{"compound": "amorphous Si3N4 with 4.3 NH2 and 4.3 NH per nm²", "system": "reaction N-H* + benzaldehyde → N-(benzaldehyde·H)*, 1.16 nm² cell, gas at 10 Pa", "method": "transition-state theory on ωB97M-V//r2SCAN+rVV10", "remark": "r2SCAN+rVV10 missed its lab check on sticking probabilities; its edge-sharing tetrahedra may be unusually reactive; one patch of a glass that a learned potential made; the slab has a lower form", "Arrhenius activation energy of the reaction from the adsorbed state at 250 °C [eV]": 1.07, "log10 k_fwd (k_fwd in s⁻¹, adsorbed reactant) at 250 °C": -0.4, "log10 k_r (reverse reaction, k_r in s⁻¹) at 250 °C": -0.7, "lg(r_f / s⁻¹) per site, reverse reaction excluded, T = 250 °C": -6.2}